amorphous SiO₂ with 4.1 OH/nm², Mo(CO)6 adsorbed on a full inhibitor layer of trimethoxy(phenyl)silane (bound by SiPh(OMe)3 + H* → SiC8H11O2* + CH4O; 2.1 per nm²), 1.45 nm² surface unit cell; HSE06-D3(BJ)//r2SCAN+rVV10 (remark: not checked against measurements; one patch of a glass that a learned potential made; the slab has a lower form); adsorption energy of the intact molecule, negative when bound -0.69 eV